Computed values

formula & symmetry & case & functional & remark & result \\
\hline
clean AlAs(110) & - & reaction AsH2C(CH3)3(g) → AsHC(CH3)3* + H* (dissociative adsorption; AsHC(CH3)3 goes to the Al atom and H to the As atom) at two bonded surface atoms (bare Al and bare As), 1.36 nm² cell & HSE06-D3(BJ)//r2SCAN+rVV10 & r2SCAN+rVV10 missed its lab check on barriers & ΔE‡ (from the adsorbed state) 1.29 eV; relative energy of the transition state (zero = separated reactants) -0.12 eV; reverse barrier 0.94 eV \\
wurtzite Al$_{0.75}$Sc$_{0.25}$N doped with 4.17% Gd on the cation sites & - & zero stress, one Al$_{34}$Sc$_{12}$Gd$_{2}$N$_{48}$ special quasirandom structure (SQS), single-domain & HSE06 & the same calculation in r2SCAN+rVV10 missed its lab check & d33 piezoelectric coefficient 15.3 pm/V; d31 piezoelectric coefficient -5.8 pm/V; d15 piezoelectric coefficient -2.9 pm/V; substrate-clamped piezoelectric response d33,f along c 9.17 pm/V \\
an O vacancy holding one H in amorphous In-Ga-Zn oxide (In:Ga:Zn = 1:1:2) & - & charge +1, with H bonded to Zn at 1.66 Å, Zn at 1.67 Å, and 2.69 Å from the nearest O & r2SCAN & a learned potential made the glass; this method's wavenumbers just missed their lab check & highest-frequency H vibrational mode (harmonic) 1538 cm⁻¹; Bader charge of H -0.41 e \\
Si$_{2}$Cl$_{6}$ adsorbate on a clean CoSi$_{2}$(111) substrate ending in a Si/Co/Si trilayer & - & not dissociated, surface concentration 0.91E14 cm-2 & r2SCAN+rVV10 & at best metastable, as a reacted form is lower in r2SCAN+rVV10 & deformation energy of the surface 0.00 eV; adsorbate distortion energy 0.07 eV; ΔE$_{int}$ of the deformed adsorbate and slab -0.56 eV; non-local van der Waals contribution to the adsorption energy -0.44 eV \\
t-KNbO$_{3}$(001) (space group P4mm) between TiN(001) electrodes in short circuit & - & 17 cation planes thick, ending in KO, rock-salt TiN strained to fit the film, abrupt single-domain model, polarity named as it started, planes counted from the interface that the polarization points away from & r2SCAN+rVV10 & not checked against measurements; the electrode is strained by up to 6.0%; the film lost most of its polarization as it relaxed & DOS at the Fermi level in cation layer 13 0.0091 per eV per cation; DOS at the Fermi level in cation layer 14 0.58 per eV per cation; DOS at the Fermi level in cation layer 15 0.0067 per eV per cation; DOS at the Fermi level in cation layer 16 0.55 per eV per cation; DOS at the Fermi level in cation layer 17 0.016 per eV per cation \\
YF3(010) & - & reaction Y(NMe2)* + 2 F* → Y vacancy + YF2(NMe2)(g) at a top Y atom (originally bonded to 8 F), 1.66 nm² cell & r2SCAN+rVV10 & not checked against measurements & etch product desorption energy 6.51 eV \\
SiIN(CH$_{3}$)$_{2}$(ads) → SiN(CH$_{3}$)$_{2}$(ads) + I(ads) on hexagonal MoSi$_{2}$(10$\bar{1}$1) (Si termination) & - & - & harmonic transition-state theory on optB88-vdW//rev-vdW-DF2 & the same calculation in rev-vdW-DF2 missed its lab check on barriers; the surface itself rearranges; the saddle has no imaginary mode on a rigid slab & lg(k$_{rev}$/s⁻¹) at 300 °C, site-normalised, unit coverages 4.2 \\
first intermediate in the aqueous cleavage of the Si-C bond of SiF3-CH3 (a cluster model of a low-k organosilicate) by HF2⁻ & - & 4 further explicit waters, etchant at 1 mol/L, associative path; at this point: adduct & ωB97M-V/SMD//B3LYP-D4 & - & Wiberg bond index of the Si–C bond to the leaving group 0.79; IAO partial charge of the central Si 1.94 e; net atomic charge of the leaving C from IAO population analysis -0.94 e \\
Ag–Sb pair (neutral atoms, isolated) & - & classical trajectories on the repulsive branch of the lowest potential curve found, at the stated c.m. energy & scalar-relativistic CCSD(T) & not checked against measurements & MTCS at 100 eV 5.39 Å²; MTCS at 300 eV 3.55 Å²; MTCS at 1000 eV 1.99 Å² \\
gas-phase reaction CH3NCH2 → CH2N + CH3 & - & - & PBE0-D3(BJ) & - & ΔH$_{rxn}$ at 298 K 299.6 kJ/mol; Δ$_{r}$S(298 K, 1 bar) 159 J/(mol K) \\
the gas-phase dissociative ionization e⁻ + BO2 → BO⁺ + O + 2 e⁻ & - & - & r2SCAN-D4//ωB97X-D3(BJ) & not checked against measurements & 0 K thermochemical threshold energy 19.07 eV \\
the reaction RhCl(CO)2* + AlCl2* → Rh(CO)2* + AlCl3* on Al/Rh-terminated RhAl(110) & - & - & r2SCAN+rVV10//rev-vdW-DF2 & this method puts whole depositions too far uphill & ΔE$_{rxn}$ (species adsorbed separately) -0.60 eV \\
gas-phase dissociative ionization e⁻ + InMe(NH2) → In(NH2)⁺ + CH3 + 2 e⁻ & - & - & ωB97M-V//ωB97X-D3(BJ) & not checked against measurements & 0 K thermochemical threshold energy 8.72 eV \\
hexagonal Mo$_{5}$Ge$_{3}$C & P6$_{3}$/mcm & DFT-r2SCAN optimised crystal structure & PBEsol + Boltzmann transport with a constant relaxation time & the same calculation in r2SCAN missed its lab check on Hall coefficients for a constant mean free path; so anisotropic that a polycrystal's value can lie far from the mean & low-field Hall coefficient R$_{0}$ for H ∥ a at T = 295 K 0.557 ×10⁻¹⁰ m³/C; normal Hall coefficient at 295 K in a weak magnetic field parallel to c (negative for n-type conduction) -5.64 ×10⁻¹⁰ m³/C; directionally averaged low-field Hall coefficient R$_{0}$ at T = 295 K -1.51 ×10⁻¹⁰ m³/C \\
surface-bound AlF on the mixed Al/Ir-terminated (110) plane of IrAl & - & surface cell area 1.02 nm² & rev-vdW-DF2 & the surface itself rearranges; at best metastable in rev-vdW-DF2 & Φ at 12.7 adsorbates per nm² 4.55 eV \\
hydroxylated m-HfO$_{2}$($\bar{1}$11) with terminal and bridging OH coverages of 2.3 and 2.3 nm⁻² & - & surface O atom (bonded to H and Hf, and to Mg of the adsorbate; accepting an H bond from O; 0.2 Å above the adsorbate-free surface's top heavy atom) beside intact adsorbed MgCp2, coverage = 0.76/nm2 & r2SCAN+rVV10 & partly dissociated, with a bond stretched by over 18% & interatomic distance between bonded O and H atoms 0.96 Å; interatomic distance between bonded O and Hf atoms 2.12 Å; O–Mg(ads) bond length 2.03 Å; H···A hydrogen-bond length (accepted from O) 2.10 Å \\
SiH$_{2}$I$_{2}$* dissociation to SiHI$_{2}$* + H* at the (110) surface of molybdenum & - & - & RPBE//rev-vdW-DF2 & it probably has a faster way to split; only an estimate, as no saddle converged; a reactant or product has no intact minimum & apparent activation barrier, referenced to the gas-phase reactant -0.16 eV \\
amorphous SiO$_{2}$ (OH/Si = 1/6, modeled as Si$_{36}$O$_{75}$H$_{6}$) & - & reaction Si-OH + HF → Si-F + H2O of one molecule with one Si-OH bond, one representative site: d(Si–O) = 1.61 Å, ∠Si–O–H = 119°, attacked Si neighbors 4 O, leaving O neighbors 1 H + 1 Si & transition-state theory on r2SCAN+rVV10 & not checked against measurements; the glass is a bond-switching model; a higher saddle may lie on the way; no tunnelling or back reaction & log10 prefactor (s⁻¹, incl. ZPE term, 25 °C) 12.8; log₁₀ k (k in s⁻¹, from the reactant complex, 400 °C) 4.0; log₁₀ of the pseudo-first-order rate constant per bond in s⁻¹, in equilibrium with gas at 1 bar and 400 °C 0.4; log10 prefactor (s⁻¹, incl. ZPE term, 400 °C) 12.1; log₁₀ k (k in s⁻¹, from the reactant complex, 900 °C) 7.2; log₁₀ of the pseudo-first-order rate constant per bond in s⁻¹, in equilibrium with gas at 1 bar and 900 °C 2.5 \\
cubic Ir & Fm$\bar{3}$m & F$_{i}$ diffusion, rate-limiting transition state for 3D diffusion, F adjacent to 6 Ir & r2SCAN & - & closest F-Ir contact 1.97 Å; separation of the fluorine atom from the closest ideal F-neighboring iridium lattice site 1.58 Å; F jump distance 1.93 Å \\
BCl$_{2}$Br → BClBr + Cl (gas phase) & - & - & ωB97M-V//ωB97X-D3(BJ) & not checked against measurements & BDE at 0 K 5.14 eV \\
Si vacancy near the interface of HfO2/SiO2 on Si0.75Ge0.25(001) strained to Si & - & 7.3 Å into the Si0.75Ge0.25 from interface 1, the upper (001) face of Si0.75Ge0.25 against SiO2, at a site bonded to 2 Ge + 2 Si & HSE06 & one site in one model; one charge is only metastable; a nearby site is lower; a lower state of another sort isn't counted; not converged with the cell's size; this method missed its lab check & trap energy E$_{T}$ − E$_{V}$ for the +1/0 transition, with respect to the Si$_{0.75}$Ge$_{0.25}$ valence band -0.01 eV; CTL (+1/0) depth below the Si$_{0.75}$Ge$_{0.25}$ CBM 0.93 eV; (+1/0) charge transition level above the a-SiO$_{2}$ VBM 4.23 eV; E$_{C}$ − E$_{t}$ (+1/0, a-SiO$_{2}$) 3.24 eV; (+1/0) charge transition level above the a-HfO$_{2}$ VBM 3.47 eV; E$_{C}$ − E$_{t}$ (+1/0, a-HfO$_{2}$) 2.08 eV \\
rutile TiO2 & P42/mnm & Zr on Ti's site, charge 0, atom: O with 2 Ti at 1.93 to 1.95 Å and 1 Zr at 2.07 Å, 2.1 Å from the defect & HSE06 ΔSCF on r2SCAN geometries & such values missed their lab check & O 1s XPS chemical shift relative to the defect-free host 0.00 eV \\
Ru(0001) substrate with a pseudomorphic Ag coating & - & 1-monolayer film & r2SCAN+rVV10 & - & work function, φ 4.68 eV; nearest-neighbor distance from the first layer to substrate Ru 2.89 Å; mean Bader charge per first-layer atom -0.04 e; absolute Hirshfeld spin moment per atom of the top layer 0.00 μ_B; top-layer d-band center, ε$_{d}$ − E$_{F}$ -4.55 eV \\
a-InGaZnO$_{4}$ & - & O atom (neighbours Ga at 1.82 Å (which has 4 O), Zn at 1.95 Å (4 O), Zn at 1.97 Å (4 O); 5.86 Å from the defect) at an O vacancy (charge +1; the missing O was bonded to 2 Ga and 1 Zn; nearest metals Ga at 1.1 Å, Zn at 2.1 Å, Ga at 2.8 Å, Ga at 3.0 Å and Ga at 3.2 Å) & LAK on r2SCAN geometries & not checked against measurements; a learned potential made the glass; this form is never the stable one in HSE06 & ¹⁷O a$_{iso}$ -56.2 MHz; ¹⁷O hyperfine tensor eigenvalue closest to zero -47.3 MHz; intermediate-magnitude ¹⁷O A-tensor principal component -47.5 MHz; principal ¹⁷O hyperfine coupling constant of largest magnitude -73.7 MHz \\